Calculations on a neutral Mn vacancy in MnS (R-3m) (28-atom cell) with PBE+U (remark: doubtful: the moment doesn't fit the electron count, so bands are partly filled on this k-mesh) yield a net magnetic moment of the simulation cell (spin only) of 3.325 μB and a largest local magnetic moment (spin contribution) of 4.398 μB.
Calculations on Nb substituting for Zr in ZrTiS4 (P-3m1) (1 in 4) with r²SCAN+rVV10 (remark: doubtful) yield a net magnetic moment of the simulation cell (spin only) of 0.125 μB and a largest local magnetic moment (spin contribution) of 0.050 μB.
Calculations on a neutral Na vacancy (VNa) in LaNaOSe (R3m, rhombohedral) (periodic cell with 28 atoms) with r2SCAN meta-GGA (remark: doubtful: the moment doesn't fit the electron count, so bands are partly filled on this k-mesh) yield a net magnetic moment of the simulation cell (spin only) of 0.769 μB and a largest local magnetic moment (spin contribution) of 0.114 μB.
Calculations on Te substituting for Br in vacancy-ordered double perovskite Rb2SnBr6 (Fm-3m) (4.17% Te) with revPBE yield a net magnetic moment of the simulation cell (spin only) of 1 μB and a largest local magnetic moment (spin contribution) of 0.827 μB.
With r2SCAN meta-GGA, we obtain for Ti incorporated on the In sublattice (TiIn) in InN2Sc (R-3m, rhombohedral) (+1.6% biaxial strain in the (0001) plane (cubic {111}), 1 in 7 substituted) (remark: doubtful) a net magnetic moment of the simulation cell (spin only) of 1 μB and a largest local magnetic moment (spin contribution) of 0.537 μB.
Calculations on Ga incorporated on the Zn sublattice (GaZn) (site 2 of 5) in HgSeTe5Zn5 (P3m1, trigonal) (1 in every 15 substituted) with DFT (PBEsol) (remark: doubtful) yield a net magnetic moment of the simulation cell (spin only) of 0.333 μB and a largest local magnetic moment (spin contribution) of 0.068 μB.
With DFT (PBEsol), we obtain for Ge substituting for P in zinc-blende BP (F-43m) (1 in 27) (remark: doubtful: the moment doesn't fit the electron count, so bands are partly filled on this k-mesh) a net magnetic moment of the simulation cell (spin only) of 0.725 μB and a largest local magnetic moment (spin contribution) of 0.059 μB.
With r2SCAN meta-GGA, we obtain for a neutral Al vacancy in Cu2GaAlO4 (P-3m1) (32-atom cell) a net magnetic moment of the simulation cell (spin only) of 3 μB and a largest local magnetic moment (spin contribution) of 0.214 μB.
With DFT (PBE), we obtain for Ag incorporated on the Si sublattice (AgSi) (site 2 of 2) in GeO8Si3 (C2/m, monoclinic) (1 in every 9 substituted) a net magnetic moment of the simulation cell (spin only) of 1 μB and a largest local magnetic moment (spin contribution) of 0.371 μB.
With DFT (PBE), we obtain for As incorporated on the Te sublattice (AsTe) (site 5 of 7) in Mo3SeTe7W (P3m1, trigonal) (1 in every 28 substituted) (remark: doubtful: the moment doesn't fit the electron count, so bands are partly filled on this k-mesh) a net magnetic moment of the simulation cell (spin only) of 0.625 μB and a largest local magnetic moment (spin contribution) of 0.143 μB.
With WC, we obtain for Nb incorporated on the Mo sublattice (NbMo) in a sheet of MoSe2 (14.3% Nb doping) (remark: doubtful) a net magnetic moment of the simulation cell (spin only) of 0.185 μB and a largest local magnetic moment (spin contribution) of 0.039 μB.
With DFT (PBE), we obtain for Cu incorporated on the Mg sublattice (CuMg) in Mg2O4Si (Fd-3m, cubic) (1 in every 16 substituted) a net magnetic moment of the simulation cell (spin only) of 1 μB and a largest local magnetic moment (spin contribution) of 0.604 μB.
Calculations on N incorporated on the O sublattice (NO) (site 2 of 7) in La2O7Ti2 (Cmc2_1, orthorhombic) (3.57% N doping) with DFT (PBEsol) yield a net magnetic moment of the simulation cell (spin only) of 1 μB and a largest local magnetic moment (spin contribution) of 0.505 μB.
With vdW-DF-C09, we obtain for Sb incorporated on the Si sublattice (SbSi) in beta-N4Si3 (1 in every 12 substituted) (remark: doubtful) a net magnetic moment of the simulation cell (spin only) of 0.500 μB and a largest local magnetic moment (spin contribution) of 0.135 μB.
With DFT (PBEsol), we obtain for a neutral Nb vacancy (VNb) (site 2 of 2) in K3Nb2O9Ta (P4mm, tetragonal) (periodic cell with 30 atoms) (remark: doubtful: the moment doesn't fit the electron count, so bands are partly filled on this k-mesh) a net magnetic moment of the simulation cell (spin only) of 4.875 μB and a largest local magnetic moment (spin contribution) of 0.619 μB.
Calculations on Cd incorporated on the In sublattice (CdIn) in Al2InP3 (I-4m2, tetragonal) (1 in every 5 substituted) with DFT (PBEsol) (remark: doubtful: the moment doesn't fit the electron count, so bands are partly filled on this k-mesh) yield a net magnetic moment of the simulation cell (spin only) of 0.607 μB and a largest local magnetic moment (spin contribution) of 0.029 μB.
Calculations on a neutral Mg-on-Ge antisite defect (MgGe) in GeMg2O6Sn (R3, rhombohedral) (periodic cell with 40 atoms) with PW91 yield a net magnetic moment of the simulation cell (spin only) of 2 μB and a largest local magnetic moment (spin contribution) of 0.194 μB.
With optB88-vdW, we obtain for As incorporated on the Se sublattice (AsSe) in Ca2SeTe (R-3m, rhombohedral) (1 in every 7 substituted) (remark: doubtful: the moment doesn't fit the electron count, so bands are partly filled on this k-mesh) a net magnetic moment of the simulation cell (spin only) of 0.746 μB and a largest local magnetic moment (spin contribution) of 0.344 μB.
Calculations on Ag incorporated on the Zn sublattice (AgZn) (site 5 of 5) in MgO6Zn5 (Cm, monoclinic) (1 in every 15 substituted) with r2SCAN meta-GGA yield a net magnetic moment of the simulation cell (spin only) of 1 μB and a largest local magnetic moment (spin contribution) of 0.264 μB.
With DFT (PBEsol), we obtain for vanadium incorporated on the Ti sublattice in orthorhombic BaO3Ti (1 in every 6 substituted) a net magnetic moment of the simulation cell (spin only) of 0.999 μB and a largest local magnetic moment (spin contribution) of 0.722 μB.
Calculations on C substituting for N in ScIn3N4 (P-43m) (1 in 16) with DFT-LDA yield a net magnetic moment of the simulation cell (spin only) of 1 μB and a largest local magnetic moment (spin contribution) of 0.645 μB.
With optB88-vdW, we obtain for N substituting for O (next to 3 Sn) in Sn3SiO8 (R-3) (1 in 16) a net magnetic moment of the simulation cell (spin only) of 1 μB and a largest local magnetic moment (spin contribution) of 0.533 μB.
Calculations on Br incorporated on the Se sublattice (BrSe) (site 1 of 2) in GaLiSe2 (Pna2_1, orthorhombic) (1 in every 16 substituted) with revTPSS yield a net magnetic moment of the simulation cell (spin only) of 1 μB and a largest local magnetic moment (spin contribution) of 0.262 μB.
With DFT (PBE), we obtain for a neutral Cu vacancy (next to 2 O) in Cu8O3S (P-42m) (24-atom cell) (remark: doubtful) a net magnetic moment of the simulation cell (spin only) of 0.003 μB and a largest local magnetic moment (spin contribution) of 0.000 μB.